## MgRhPdGa (F-43m)
HSE12s results
bulk elastic modulus: 155 GPa

## TiHfZr2 (P4/mmm)
PBEsol results
bulk elastic modulus: 102 GPa

## Cd2HgSeTe2 (Cm)
PBEsol results
bulk elastic modulus: 44 GPa

## In2TeSe (P-6m2)
rVV10 results
bulk elastic modulus: 26 GPa

## RbLi2BN2 (I4/mmm)
PBEsol results
bulk elastic modulus: 57 GPa

## SrZn2O3 (Immm)
SevenNet-0 (machine-learned potential) results
bulk elastic modulus: 115 GPa

## NaYSSe (R3m)
PET-OMat-S (machine-learned potential) results
bulk elastic modulus: 41 GPa

## LaYHgZn (F-43m)
PBEsol+SOC results
bulk elastic modulus: 63 GPa